compound; symmetry; system; method; result
CdGa4O7; C2/c, no. 15; neutral missing Ga atom (site 2 of 2), 24-atom cell, from the pure elements; SevenNet-l3i5+D3(BJ) (machine-learned potential); formation energy 9.7 eV
Be3ZnO4(100) surface; I-42m, no. 121; 8.0 Å film; DFT-PBEsol; IP 6.9 eV